First-principles data

[TASK] monoclinic Mo2S2SeTe (space group No. 12), 2D sheet, 1-layer slab: hole mass (harmonic mean over directions) = 0.624 m_e
[TPSS] tetragonal Pb2TiSnO6 (space group No. 107): hole mass (harmonic mean over directions) = 0.618 m_e
[WC] monoclinic Cd3Zn2Te5 (space group No. 8): hole mass (harmonic mean over directions) = 0.170 m_e
[HSE06] monoclinic Pb4Cd2TeSe5 (space group No. 5): hole mass (harmonic mean over directions) = 0.238 m_e, energy of mixing from Pb2CdSe3 and Pb2CdTe3 in the Immm structure = 6.613 meV/atom